PBEsol ΔSCF on r2SCAN+rVV10 geometries predicts that a surface Rh atom (bonded to 9 Rh, and to Cl of the adsorbate; 0.1 Å above the adsorbate-free surface's top heavy atom; one of 3 alike) beside intact adsorbed BCl3 on bare Rh(111) slab (coverage 1.01 per nm²) (remark: its lab check passed, but had no case like this; at best metastable, as a reacted form is lower) has a Rh 3d5/2 BE (vs. EF, one-point calibration to experiment) of 306.86 eV and a Rh 3d5/2 binding energy shift relative to the substrate peak of -0.36 eV.